Calculated properties

formula	theory	remark	thermodynamic threshold (T = 0 K) [eV]
Cl atom loss on electron ionization of gaseous Si(SiCl$_3$)Cl leaving a rearranged Si(SiCl$_3$)⁺ cation and 2 free electrons	B2GP-PLYP-D3(BJ)//ωB97X-D3(BJ)	not checked against measurements	11.51
the gas-phase dissociative electron attachment e⁻ + MnO2Cl → MnOCl + O⁻	ωB97M-V//ωB97X-D3(BJ)	not checked against measurements; unsure, as CCSD(T) disagrees; a ground state's spin is unsure; spin-contaminated	1.64
dissociative electron attachment to gas-phase BBr$_2$I yielding BBrI⁻ + Br	B2GP-PLYP-D3(BJ)//ωB97X-D3(BJ)	not checked against measurements	2.52
gas-phase EI fragmentation pathway AsH$_2$(NCO) + e⁻ → AsH(NCO) + H⁺ + 2e⁻	CCSD(T)//ωB97X-D3(BJ)	not checked against measurements	16.54